Relaxed structures from a DFT study of Cu substituting for Al at the coincidence interface of RuAl(110) with Si-terminated 3C-SiC(111)

They can include metastable forms and reference structures, such as a clean host or a free molecule. Learned potentials proposed many of the starting structures, and made any amorphous part.

A periodic cell (Al77C80CuRu78Si80), relaxed in r2SCAN with the first 66 atoms held:
316
Lattice="-8.9482 8.4365 0 -5.9655 -12.6547 0 -0.5415 -0.1772 22.9711" pbc="T T T"
Si -8.289 -10.577 20.204
Si -5.266 -9.76 20.234
Si -10.53 -8.459 20.198
Si -4.512 -6.818 20.2
Si -12.781 -6.377 20.186
Si -9.772 -5.571 20.23
Si -6.78 -4.674 20.187
Si -14.988 -4.277 20.176
Si -3.815 -3.89 20.176
Si -11.979 -3.455 20.225
Si -9.026 -2.583 20.207
Si -6.049 -1.75 20.206
Si -3.044 -0.958 20.249
Si -11.249 -0.465 20.199
Si -8.294 0.38 20.213
Si -5.274 1.254 20.211
Si -10.504 2.497 20.154
Si -7.533 3.328 20.23
Si -9.776 5.386 20.202
Si -7.515 -7.658 20.253
C -7.003 -9.369 20.807
C -9.242 -7.257 20.842
C -3.278 -5.556 20.793
C -11.516 -5.171 20.834
C -8.513 -4.281 20.769
C -5.529 -3.414 20.829
C -2.553 -2.675 20.818
C -10.742 -2.168 20.755
C -12.961 -0.067 20.777
C -10.011 0.809 20.804
C -7.011 1.589 20.839
C -9.258 3.713 20.79
C -6.299 4.602 20.774
C -8.579 6.693 20.828
C -6.235 -6.356 20.936
C -13.73 -3.068 20.883
C -7.768 -1.312 20.882
C -4.812 -0.457 20.858
C -1.851 0.372 20.894
C -4.04 2.533 20.858
Ru -6.372 -0.106 22.499
Ru -6.388 -4.475 22.636
Ru -15.377 -4.432 22.608
Ru -3.488 -0.151 22.619
Ru -9.481 -8.559 22.699
Ru -6.478 -8.618 22.744
Ru -3.326 -4.41 22.695
Ru -9.369 -4.341 22.678
Ru -9.439 -0.077 22.74
Al -11.008 1.851 22.734
Al -10.937 -6.439 22.801
Ru -12.351 -4.352 22.76
Al -4.968 -2.362 22.795
Al -2.024 -2.256 22.817
Al -10.909 -2.214 22.808
Al -7.884 -2.237 22.832
Al -7.847 1.945 22.787
Ru -6.439 4.141 22.818
Al -7.944 6.161 22.79
Al -7.885 -10.7 22.891
Al -7.975 -6.51 22.857
Al -4.991 -6.472 22.894
Al -13.923 -2.303 22.874
Ru -12.575 -0.149 22.872
Al -4.851 2.02 22.853
Ru -9.382 3.953 22.886
Al -7.369 -4.18 1.833
Al -4.391 -4.201 1.836
Ru -5.879 -2.081 1.837
Ru -8.9 2.184 1.824
Ru -8.885 6.326 1.84
Ru -5.905 -10.542 1.912
Al -10.322 -8.407 1.908
Al -7.415 -8.406 1.865
Ru -11.86 -6.299 1.9
Ru -8.898 -6.266 1.891
Ru -5.917 -6.299 1.933
Al -13.36 -4.198 1.902
Al -10.404 -4.166 1.912
Ru -11.872 -2.055 1.89
Ru -8.869 -2.082 1.861
Ru -2.933 -2.06 1.866
Al -10.331 0.024 1.908
Al -7.375 0.031 1.861
Al -4.421 0.023 1.853
Al -1.398 0.005 1.892
Ru -11.867 2.109 1.906
Ru -5.879 2.131 1.856
Ru -2.895 2.101 1.907
Al -4.476 -8.416 1.987
Al -10.454 4.259 1.954
Al -7.35 4.252 1.988
Al -7.372 -10.535 4.035
Ru -8.866 -8.416 3.992
Ru -5.925 -8.415 4.025
Al -10.375 -6.298 4.014
Al -7.398 -6.291 4.018
Al -4.406 -6.305 4.044
Ru -14.846 -4.208 4.003
Ru -11.881 -4.193 4.002
Ru -8.876 -4.179 3.97
Ru -5.886 -4.181 3.965
Ru -2.947 -4.19 4.004
Al -13.36 -2.078 4.035
Al -10.381 -2.071 3.995
Al -7.382 -2.072 3.985
Al -4.395 -2.074 4.01
Al -1.427 -2.086 4.007
Ru -11.863 0.04 4.022
Ru -8.877 0.046 3.981
Ru -5.897 0.027 3.963
Ru -2.91 0.017 3.992
Al -10.371 2.142 4.017
Al -7.414 2.143 3.983
Al -4.407 2.131 4.005
Ru -8.901 4.245 4
Ru -5.883 4.242 4.001
Al -7.41 6.343 4.004
Al -10.377 -8.409 6.081
Al -7.381 -8.415 6.115
Al -4.414 -8.398 6.121
Ru -11.895 -6.289 6.111
Ru -8.87 -6.296 6.109
Al -13.381 -4.182 6.112
Al -10.372 -4.186 6.056
Al -7.388 -4.181 6.054
Al -4.399 -4.188 6.122
Ru -11.865 -2.063 6.146
Ru -8.897 -2.071 6.092
Ru -5.885 -2.087 6.103
Al -10.373 0.04 6.106
Al -7.396 0.032 6.08
Al -4.398 0.018 6.072
Al -1.418 0.025 6.121
Ru -5.925 2.133 6.087
Ru -2.909 2.118 6.11
Al -10.39 4.247 6.098
Al -7.408 4.245 6.073
Ru -5.892 -10.516 6.166
Ru -5.901 -6.298 6.151
Ru -2.889 -2.087 6.167
Ru -11.857 2.154 6.167
Ru -8.9 2.155 6.155
Ru -8.898 6.344 6.168
Ru -8.892 -4.19 8.138
Al -7.41 -2.076 8.126
Al -4.444 2.136 8.108
Al -7.404 -10.532 8.24
Ru -8.885 -8.421 8.166
Al -10.363 -6.305 8.154
Ru -11.844 -4.185 8.167
Ru -5.933 -4.229 8.196
Al -4.384 -2.126 8.245
Al -10.385 -2.038 8.237
Ru -5.869 0.006 8.155
Ru -2.933 -0.013 8.241
Ru -11.873 0.104 8.248
Ru -8.881 0.061 8.204
Al -7.371 2.142 8.246
Ru -8.901 4.26 8.213
Ru -5.948 4.272 8.163
Ru -5.897 -8.371 8.26
Al -7.419 -6.319 8.277
Al -4.419 -6.278 8.305
Ru -14.855 -4.205 8.254
Ru -2.878 -4.185 8.263
Al -13.318 -2.055 8.277
Al -7.42 6.384 8.307
Al -1.415 -2.086 8.427
Al -10.36 2.171 8.383
Al -10.417 -8.398 10.101
Al -7.443 -8.486 10.195
Al -7.516 -4.203 10.183
Al -4.485 -4.181 10.151
Al -13.231 -4.097 10.19
Al -10.312 -4.073 10.195
Al -10.396 0.087 10.245
Al -7.274 0.051 10.191
Al -7.413 4.286 10.202
Al -4.414 -8.408 10.29
Ru -11.817 -6.297 10.349
Ru -5.99 -2.108 10.252
Ru -8.829 -2.042 10.295
Al -4.445 -0.122 10.282
Al -1.504 0.084 10.265
Ru -5.725 2.107 10.335
Ru -3.011 2.125 10.341
Ru -5.872 -10.511 10.354
Ru -9.057 -6.288 10.37
Cu -10.222 4.26 10.375
Ru -11.807 -2.039 10.454
Ru -8.757 2.05 10.544
Ru -11.979 2.241 10.655
Ru -6.098 -6.285 10.829
Ru -2.9 -2.221 10.809
Ru -8.809 6.646 10.818
Si -10.387 2.412 12.511
Si -8.296 -10.544 12.603
Si -5.363 -9.77 12.584
Si -4.5 -6.833 12.602
Si -12.744 -6.389 12.56
Si -9.752 -5.511 12.577
Si -15.012 -4.229 12.639
Si -3.849 -3.789 12.632
Si -12.001 -3.301 12.615
Si -9.043 -2.541 12.625
Si -6.072 -1.657 12.575
Si -11.317 -0.587 12.64
Si -5.349 1.32 12.628
Si -7.597 3.24 12.618
Si -9.819 5.39 12.608
Si -10.563 -8.504 12.668
Si -7.584 -7.583 12.656
Si -6.789 -4.632 12.676
Si -3.125 -0.791 12.695
Si -8.334 0.48 12.653
C -3.273 -5.513 13.123
C -6.278 -6.355 13.2
C -11.514 -5.067 13.192
C -2.583 -2.539 13.198
C -6.34 4.57 13.249
C -8.535 6.687 13.177
C -7.07 -9.281 13.285
C -9.313 -7.212 13.282
C -8.525 -4.244 13.284
C -5.554 -3.374 13.278
C -13.762 -2.999 13.295
C -7.795 -1.252 13.267
C -4.841 -0.395 13.292
C -13.041 -0.081 13.274
C -1.826 0.414 13.287
C -10.079 0.742 13.302
C -4.06 2.505 13.346
C -9.299 3.744 13.296
C -10.734 -2.177 13.405
C -7.054 1.642 13.387
Si -3.295 -5.544 15.095
Si -11.521 -5.096 15.121
Si -2.591 -2.556 15.148
Si -6.316 4.588 15.15
Si -8.545 6.693 15.125
Si -7.06 -9.302 15.172
Si -9.291 -7.211 15.178
Si -6.284 -6.373 15.151
Si -8.534 -4.249 15.167
Si -5.557 -3.396 15.16
Si -13.765 -2.993 15.17
Si -10.762 -2.16 15.23
Si -7.797 -1.281 15.165
Si -4.827 -0.424 15.175
Si -13.023 -0.062 15.159
Si -1.831 0.403 15.176
Si -10.044 0.774 15.173
Si -7.05 1.651 15.221
Si -4.06 2.503 15.21
Si -9.295 3.745 15.162
C -5.033 -5.11 15.73
C -11.038 4.179 15.742
C -6.549 -10.999 15.796
C -8.777 -8.888 15.829
C -5.798 -8.057 15.792
C -11.034 -6.789 15.767
C -8.02 -5.953 15.774
C -13.269 -4.7 15.755
C -10.269 -3.865 15.817
C -7.283 -2.986 15.79
C -4.309 -2.132 15.778
C -12.514 -1.743 15.81
C -1.33 -1.312 15.758
C -9.518 -0.893 15.829
C -6.545 -0.04 15.834
C -3.557 0.803 15.823
C -11.779 1.215 15.765
C -8.802 2.056 15.802
C -5.8 2.918 15.821
C -8.049 5.011 15.772
Si -5.04 -5.118 17.648
Si -6.545 -11.001 17.684
Si -8.777 -8.887 17.712
Si -5.79 -8.066 17.697
Si -11.029 -6.794 17.671
Si -8.023 -5.959 17.685
Si -13.261 -4.694 17.661
Si -10.269 -3.857 17.704
Si -7.284 -2.993 17.68
Si -4.308 -2.151 17.68
Si -12.505 -1.74 17.694
Si -1.329 -1.323 17.677
Si -9.52 -0.888 17.695
Si -6.543 -0.036 17.709
Si -3.558 0.802 17.706
Si -11.768 1.209 17.663
Si -8.784 2.054 17.683
Si -5.796 2.922 17.695
Si -11.031 4.167 17.654
Si -8.043 5.003 17.674
C -8.275 -10.594 18.323
C -5.285 -9.769 18.321
C -10.515 -8.472 18.303
C -7.509 -7.633 18.34
C -4.548 -6.798 18.299
C -12.774 -6.38 18.29
C -9.766 -5.553 18.319
C -6.768 -4.697 18.285
C -15.005 -4.267 18.289
C -3.812 -3.849 18.274
C -12.016 -3.445 18.311
C -9.007 -2.584 18.313
C -6.035 -1.733 18.32
C -3.062 -0.9 18.335
C -11.254 -0.473 18.29
C -8.275 0.368 18.324
C -5.285 1.23 18.327
C -10.523 2.474 18.27
C -7.532 3.309 18.312
C -9.778 5.42 18.287

A periodic cell (Al77C80CuRu78Si80), relaxed in r2SCAN with the first 66 atoms held:
316
Lattice="-8.9482 8.4365 0 -5.9655 -12.6547 0 -0.5415 -0.1772 22.9711" pbc="T T T"
Si -8.289 -10.577 20.204
Si -5.266 -9.76 20.234
Si -10.53 -8.459 20.198
Si -4.512 -6.818 20.2
Si -12.781 -6.377 20.186
Si -9.772 -5.571 20.23
Si -6.78 -4.674 20.187
Si -14.988 -4.277 20.176
Si -3.815 -3.89 20.176
Si -11.979 -3.455 20.225
Si -9.026 -2.583 20.207
Si -6.049 -1.75 20.206
Si -3.044 -0.958 20.249
Si -11.249 -0.465 20.199
Si -8.294 0.38 20.213
Si -5.274 1.254 20.211
Si -10.504 2.497 20.154
Si -7.533 3.328 20.23
Si -9.776 5.386 20.202
Si -7.515 -7.658 20.253
C -7.003 -9.369 20.807
C -9.242 -7.257 20.842
C -3.278 -5.556 20.793
C -11.516 -5.171 20.834
C -8.513 -4.281 20.769
C -5.529 -3.414 20.829
C -2.553 -2.675 20.818
C -10.742 -2.168 20.755
C -12.961 -0.067 20.777
C -10.011 0.809 20.804
C -7.011 1.589 20.839
C -9.258 3.713 20.79
C -6.299 4.602 20.774
C -8.579 6.693 20.828
C -6.235 -6.356 20.936
C -13.73 -3.068 20.883
C -7.768 -1.312 20.882
C -4.812 -0.457 20.858
C -1.851 0.372 20.894
C -4.04 2.533 20.858
Ru -6.372 -0.106 22.499
Ru -6.388 -4.475 22.636
Ru -15.377 -4.432 22.608
Ru -3.488 -0.151 22.619
Ru -9.481 -8.559 22.699
Ru -6.478 -8.618 22.744
Ru -3.326 -4.41 22.695
Ru -9.369 -4.341 22.678
Ru -9.439 -0.077 22.74
Al -11.008 1.851 22.734
Al -10.937 -6.439 22.801
Ru -12.351 -4.352 22.76
Al -4.968 -2.362 22.795
Al -2.024 -2.256 22.817
Al -10.909 -2.214 22.808
Al -7.884 -2.237 22.832
Al -7.847 1.945 22.787
Ru -6.439 4.141 22.818
Al -7.944 6.161 22.79
Al -7.885 -10.7 22.891
Al -7.975 -6.51 22.857
Al -4.991 -6.472 22.894
Al -13.923 -2.303 22.874
Ru -12.575 -0.149 22.872
Al -4.851 2.02 22.853
Ru -9.382 3.953 22.886
Al -7.368 -4.176 1.832
Al -4.388 -4.197 1.838
Ru -5.878 -2.077 1.837
Ru -8.9 2.187 1.823
Ru -8.883 6.33 1.84
Ru -5.902 -10.537 1.911
Al -10.32 -8.402 1.907
Al -7.413 -8.402 1.865
Ru -11.858 -6.294 1.9
Ru -8.896 -6.262 1.891
Ru -5.916 -6.295 1.933
Al -13.358 -4.194 1.904
Al -10.403 -4.162 1.913
Ru -11.871 -2.05 1.889
Ru -8.868 -2.077 1.861
Ru -2.931 -2.057 1.866
Al -10.332 0.027 1.909
Al -7.373 0.035 1.86
Al -4.418 0.027 1.853
Al -1.396 0.009 1.892
Ru -11.864 2.112 1.906
Ru -5.878 2.137 1.854
Ru -2.893 2.105 1.905
Al -4.474 -8.411 1.988
Al -10.45 4.263 1.956
Al -7.349 4.257 1.992
Al -7.366 -10.526 4.03
Ru -8.863 -8.41 3.993
Ru -5.921 -8.407 4.027
Al -10.369 -6.289 4.016
Al -7.398 -6.285 4.019
Al -4.404 -6.296 4.042
Ru -14.841 -4.193 4.004
Ru -11.877 -4.184 4.005
Ru -8.874 -4.173 3.973
Ru -5.886 -4.177 3.965
Ru -2.94 -4.18 4.007
Al -13.355 -2.069 4.034
Al -10.379 -2.062 3.994
Al -7.381 -2.065 3.984
Al -4.396 -2.066 4.006
Al -1.422 -2.076 4.008
Ru -11.862 0.047 4.026
Ru -5.895 0.035 3.961
Ru -2.907 0.029 3.992
Ru -8.875 0.053 3.978
Al -4.407 2.139 3.998
Al -10.369 2.152 4.021
Al -7.41 2.153 3.978
Ru -8.899 4.256 4.005
Ru -5.876 4.252 4.003
Al -7.404 6.354 4.003
Al -10.358 -8.394 6.092
Al -7.378 -8.405 6.118
Al -4.423 -8.387 6.136
Ru -11.882 -6.276 6.112
Ru -8.862 -6.287 6.116
Al -13.374 -4.168 6.12
Al -10.369 -4.172 6.061
Al -7.388 -4.166 6.055
Al -4.403 -4.174 6.113
Ru -8.898 -2.054 6.093
Ru -5.887 -2.071 6.099
Ru -11.86 -2.047 6.147
Al -7.39 0.047 6.079
Al -4.395 0.032 6.073
Al -1.412 0.032 6.121
Al -10.371 0.062 6.107
Ru -2.906 2.132 6.096
Ru -8.886 2.17 6.147
Ru -5.918 2.151 6.082
Al -10.379 4.262 6.122
Al -7.393 4.263 6.075
Ru -5.886 -10.505 6.162
Ru -5.901 -6.291 6.152
Ru -2.893 -2.072 6.158
Ru -11.865 2.168 6.164
Ru -8.882 6.365 6.161
Ru -8.893 -4.164 8.137
Al -7.41 -2.052 8.127
Al -4.432 2.151 8.091
Al -7.42 -10.523 8.21
Ru -8.854 -8.413 8.19
Al -10.354 -6.284 8.16
Ru -11.845 -4.158 8.18
Ru -5.93 -4.204 8.186
Al -4.387 -2.108 8.231
Al -10.38 -2.01 8.247
Ru -5.859 0.027 8.157
Ru -8.878 0.087 8.202
Al -7.351 2.159 8.25
Ru -8.85 4.288 8.241
Ru -5.914 4.287 8.169
Ru -5.935 -8.384 8.293
Al -7.401 -6.298 8.289
Al -4.441 -6.275 8.311
Ru -14.853 -4.184 8.274
Ru -2.896 -4.17 8.276
Al -1.408 -2.069 8.346
Al -13.315 -2.036 8.276
Ru -2.925 -0.006 8.252
Ru -11.878 0.126 8.251
Al -10.35 2.182 8.325
Al -7.394 6.41 8.299
Al -10.376 -8.351 10.119
Al -7.511 -4.154 10.174
Al -4.517 -4.169 10.157
Al -13.265 -4.062 10.206
Al -10.309 -4.028 10.196
Al -10.392 0.117 10.238
Al -7.266 0.086 10.188
Al -10.239 4.234 10.228
Al -7.331 4.291 10.217
Ru -5.916 -10.439 10.323
Al -4.421 -8.374 10.287
Ru -5.98 -2.08 10.25
Ru -8.82 -2.004 10.309
Al -4.429 -0.12 10.285
Al -1.481 0.069 10.272
Ru -5.671 2.124 10.339
Ru -2.981 2.125 10.311
Cu -7.499 -8.357 10.363
Ru -11.814 -6.254 10.359
Ru -9.033 -6.227 10.356
Ru -11.817 -2.013 10.458
Ru -8.745 2.108 10.535
Ru -11.948 2.268 10.663
Ru -6.059 -6.203 10.792
Ru -8.816 6.575 10.804
Ru -2.893 -2.291 10.856
Si -10.398 2.397 12.535
Si -8.307 -10.562 12.595
Si -5.354 -9.787 12.576
Si -7.592 -7.636 12.593
Si -4.518 -6.83 12.604
Si -12.738 -6.406 12.56
Si -9.748 -5.527 12.568
Si -15.011 -4.233 12.639
Si -3.859 -3.797 12.647
Si -11.995 -3.309 12.612
Si -9.041 -2.548 12.627
Si -6.076 -1.668 12.576
Si -11.319 -0.596 12.631
Si -5.356 1.314 12.633
Si -7.624 3.231 12.613
Si -10.577 -8.536 12.669
Si -6.785 -4.651 12.664
Si -3.128 -0.796 12.713
Si -8.334 0.465 12.656
Si -9.815 5.42 12.673
C -3.283 -5.521 13.132
C -6.299 -6.386 13.177
C -11.509 -5.079 13.184
C -2.593 -2.539 13.218
C -6.353 4.554 13.25
C -8.524 6.693 13.187
C -7.066 -9.315 13.273
C -9.314 -7.237 13.255
C -8.524 -4.255 13.276
C -5.561 -3.385 13.287
C -13.756 -3.01 13.292
C -7.796 -1.262 13.275
C -4.847 -0.402 13.294
C -13.043 -0.085 13.265
C -1.826 0.401 13.287
C -10.079 0.731 13.304
C -9.324 3.748 13.304
C -10.733 -2.183 13.404
C -7.064 1.636 13.385
C -4.062 2.485 13.357
Si -6.295 -6.386 15.135
Si -3.301 -5.55 15.102
Si -11.518 -5.105 15.117
Si -6.32 4.577 15.149
Si -8.54 6.69 15.14
Si -7.059 -9.318 15.162
Si -9.29 -7.225 15.159
Si -8.535 -4.258 15.162
Si -5.563 -3.404 15.163
Si -13.763 -3 15.169
Si -2.6 -2.561 15.164
Si -10.763 -2.166 15.229
Si -7.799 -1.288 15.169
Si -4.831 -0.43 15.18
Si -13.026 -0.067 15.153
Si -1.831 0.395 15.179
Si -10.046 0.767 15.175
Si -7.054 1.645 15.22
Si -4.061 2.492 15.214
Si -9.305 3.742 15.171
C -5.042 -5.121 15.726
C -6.547 -11.01 15.797
C -8.775 -8.898 15.823
C -5.802 -8.066 15.784
C -11.032 -6.799 15.759
C -8.026 -5.963 15.765
C -13.263 -4.705 15.758
C -10.269 -3.871 15.814
C -7.288 -2.993 15.792
C -4.316 -2.138 15.784
C -12.515 -1.748 15.807
C -1.33 -1.319 15.762
C -9.52 -0.899 15.831
C -6.549 -0.044 15.836
C -3.558 0.794 15.826
C -11.782 1.208 15.764
C -8.806 2.053 15.802
C -5.802 2.91 15.822
C -11.046 4.174 15.751
C -8.051 5.005 15.776
Si -5.045 -5.124 17.646
Si -6.545 -11.005 17.684
Si -8.776 -8.891 17.707
Si -5.793 -8.071 17.692
Si -11.028 -6.8 17.666
Si -8.026 -5.965 17.68
Si -13.258 -4.697 17.664
Si -10.27 -3.861 17.702
Si -7.287 -2.998 17.68
Si -4.312 -2.155 17.684
Si -12.506 -1.743 17.692
Si -1.33 -1.327 17.681
Si -9.521 -0.892 17.697
Si -6.545 -0.039 17.711
Si -3.558 0.797 17.708
Si -11.77 1.205 17.663
Si -8.786 2.051 17.684
Si -5.797 2.917 17.695
Si -11.035 4.163 17.66
Si -8.043 4.998 17.677
C -8.275 -10.598 18.322
C -5.286 -9.772 18.319
C -10.514 -8.476 18.3
C -7.51 -7.637 18.338
C -4.55 -6.803 18.298
C -12.773 -6.384 18.289
C -9.767 -5.557 18.316
C -6.772 -4.702 18.284
C -15.004 -4.271 18.29
C -3.817 -3.854 18.275
C -12.015 -3.447 18.311
C -9.009 -2.587 18.313
C -6.038 -1.736 18.321
C -3.063 -0.905 18.337
C -11.256 -0.476 18.29
C -8.277 0.366 18.324
C -5.285 1.227 18.328
C -10.525 2.47 18.271
C -7.533 3.305 18.313
C -9.779 5.417 18.289
